SiO$_{2}$ in P3$_{1}$21, no. 152, α-quartz phase, sheared on the (10$\bar{1}$1) plane in the [$\bar{1}$2$\bar{1}$0] direction, remaining stresses relaxed to zero by r2SCAN meta-GGA (remark: the indices depend on the axes' setting, which may be turned 180° about c from the usual one) -> interatomic distance of the most elongated Si-O neighbor pair at 17.5% applied shear strain 1.642 Å, interatomic distance of the most elongated Si-O neighbor pair at 21% applied shear strain 1.650 Å, interatomic distance of the most elongated Si-O neighbor pair at 24.5% applied shear strain 1.659 Å, interatomic distance of the most elongated Si-O neighbor pair at 28% applied shear strain 1.668 Å, interatomic distance of the most elongated Si-O neighbor pair at 31.5% applied shear strain 1.675 Å, interatomic distance of the most elongated Si-O neighbor pair at 33.2% applied shear strain 1.678 Å